DFT results

We ran hybrid DFT (HSE06) on copper incorporated on the scandium sublattice (CuSc) in ScTe [No. 194] (1-in-16 replacement) and found that its D(E) averaged from about 0.4 eV below to about 0.4 eV above E_F is 0.434 states/eV per atom. We ran sX-LDA on platinum incorporated on the iridium sublattice (PtIr) in Al3Ir [No. 194] (25% Pt doping) and found that its D(E) averaged from about 0.4 eV below to about 0.4 eV above E_F is 0.182 states/eV per atom. When a neutral Ge vacancy in YGaGe [P3m1] (24-atom cell) is calculated with DFT (LDA), the D(E) averaged from about 0.4 eV below to about 0.4 eV above E_F is 0.353 states/eV per atom. We ran DFT (r2SCAN) on La8Pd5Pt [No. 82] and found that its D(E) averaged from about 0.4 eV below to about 0.4 eV above E_F is 0.952 states/eV per atom. We ran HISS on CaNi5 [No. 191] and found that its D(E) averaged from about 0.4 eV below to about 0.4 eV above E_F is 0.321 states/eV per atom, its spin polarisation near the Fermi level is -32.31 % and its highest spin moment of any atom is 0.909 Bohr magnetons. When güggenite (Cu2MgO3) is calculated with DFT (LDA), the D(E) averaged from about 0.4 eV below to about 0.4 eV above E_F is 0.360 states/eV per atom. We ran DFT (LDA) on A15 AuTi3 and found that its D(E) averaged from about 0.4 eV below to about 0.4 eV above E_F is 1.128 states/eV per atom. When platinum incorporated on the nickel sublattice (PtNi) (site 3 of 3) in Ni5Pd [No. 164] (20% Pt doping) is calculated with DFT-PBEsol, the D(E) averaged from about 0.4 eV below to about 0.4 eV above E_F is 1.496 states/eV per atom, the spin polarisation near the Fermi level is -56.80 %, the net μ_spin per cell is 3.195 Bohr magnetons and the highest spin moment of any atom is 0.761 Bohr magnetons.